Simulation summary

Q: What does optPBE-vdW give for a (11-20)-oriented surface of AlAs4Ga4Sb in No. 160 (6.1 Å film)?
A: The E_vac − E_CBM is 4.86 eV.

Task: estimate the HSE06 result for a (010)-oriented surface of ClN2Sr2 in No. 15 (8.1 Å film).
Answer: E_vac − E_CBM 1.18 eV

Task: estimate the r2SCAN result for Al2CaRh2 in No. 129.
Answer: E_form -0.85 eV/atom

Task: estimate the r2SCAN result for a (11-20)-oriented surface of Cl6LiRbSn in No. 149 (13.0 Å film).
Answer: E_vac − E_CBM 4.88 eV

Q: What does SG4 give for O at the S position in CuS4Se4Zr4 in No. 119 (1 in 8)?
A: The mean density of states in a window of roughly ±0.4 eV centred on E_F is 0.316 states/eV per atom.

Task: estimate the HSE06 result for a (001)-oriented slab of NbNi3 (about 14 Å thick, with Ta for the outermost Nb).
Answer: mean density of states in a window of roughly ±0.2 eV centred on E_F 0.361 states/eV per atom

Q: What does PET-OMat-S (machine-learned potential) give for TaTi5 in No. 191?
A: The modulus of rigidity (Hill average) is 43.65 GPa, the modulus of elasticity (Hill average) is 116.9 GPa, the C11 is 192.8 GPa, the C12 is 103.8 GPa, the C13 is 60.56 GPa and the C33 is 252.6 GPa.

Task: estimate the PBEsol+DMFT result for Pt substituting for Ni in Ca2Rh3Ni in R-3m (1 in 4).
Answer: largest long-lived d-shell local moment in the paramagnetic state 0.169 μ_B and instantaneous d-shell moment (maximum over sites) 1.140 μ_B